Calculated properties

WRh (Pmma); r2SCAN meta-GGA; maximum distance from Rh to its first-shell neighbors 2.779 Å